Calculations on an added Sn atom (bonded to 6 O at 2.03 to 2.12 Å; 6.6 Å into the amorphous In3GaZn2O8 from the interface) at Sn on In's site with added H (charge +2; 7.1 Å into the amorphous In3GaZn2O8 from the interface) in a stack of amorphous Al2O3 on amorphous In3GaZn2O8 with hybrid DFT (HSE06) (remark: one small model of the interface) yield an IAO partial charge on Sn in the ground state of 1.71 e.
With hybrid DFT (HSE06), we obtain for a Sn atom (bonded to 6 O at 2.04 to 2.09 Å; 6.5 Å into the rutile SnO2 from the interface) in a stack of amorphous SiO2 on rutile SnO2(101) (remark: one small model of the interface) an IAO partial charge on Sn in the ground state of 1.77 e.
Calculations on a Sn atom (bonded to 4 O at 2.21 to 2.29 Å; 1.7 Å into the SnO from the interface) in a stack of amorphous Al2O3 on the (001) surface of SnO with HSE06 on HSE06+D3(BJ) geometries (remark: one small model of the interface) yield an IAO partial charge on Sn in the ground state of 0.93 e.